AM05 gives rocksalt indium nitride (Fm-3m, cubic) (remark: doubtful) a DOS near E_F (about ±0.2 eV) of 0.011 states/eV per atom.